1. ruthenium oxide RuO₂ (No. 136), rutile-type, [001] uniaxial tension, all other stress components relaxed: r²SCAN (remark: past the first instability in r2SCAN) relative change in volume ΔV/V0 under 25% tensile strain 13.8 %